Simulation summary

1. tetragonal Pt4Ni4V (I4/mmm, tetragonal): r2SCAN ε2 at 3 eV excluding the intraband (Drude) term 14, ε2 at 5 eV excluding the intraband (Drude) term 6.0
2. CsK2NpO5 (Immm): r2SCAN 5p-projected electron count per Cs site in the occupied bands 5.9, VBM-referenced center of mass of the occupied Cs 5p partial DOS -7.16 eV, 3p-projected electron count per K site in the occupied bands 6.0, VBM-referenced center of mass of the occupied K 3p partial DOS -12.25 eV, 6d-projected electron count per Np site in the occupied bands 1.8, VBM-referenced center of mass of the occupied Np 6d partial DOS -3.08 eV
3. trigonal MgPbNaCl6 (P-31c, trigonal): r2SCAN+rVV10 effective density of states in the valence band at room temperature 9.9e+20 cm⁻³, energy separation to the next valence band of the same spin 0.00 eV, ΔE to VB top of opposite spin 1.00 eV
4. hexagonal Hf (P6_3/mmc, hexagonal): r2SCAN CIELAB lightness L* 75, a* (CIELAB colour) 5, color parameter b* 1, C* 5
5. tetragonal AuRhMg5 (P4/mmm, tetragonal): r2SCAN shortest Mg–Rh bond length 2.68 Å, shortest Mg–Mg bond length 2.84 Å, shortest Mg–Au bond length 2.92 Å
6. monoclinic IrRh2CoO8 (P2/m, monoclinic): r2SCAN+U shortest Co–O bond length 1.89 Å, shortest Ir–O bond length 1.90 Å, shortest Rh–O bond length 1.95 Å
7. cubic GaFe4Nb (F-43m, cubic): r2SCAN + SOC μ_orb of Nb (spins ∥ a) -0.024 μB, μ_orb of Fe (spins ∥ a) 0.042 μB
8. La2NiPd3Sn4 (P-4m2): r2SCAN calculated band gap 0.00 eV